Calculated properties

compound; space group; theory; remark; mixing enthalpy with respect to R-3m Rh2Cu3 and R-3m Ag2Cu3 [meV per atom]
Ag1 Cu3 Rh1; P2/m, #10; DFT (LDA); doubtful: it includes the strain energy of another functional's geometry; 92.52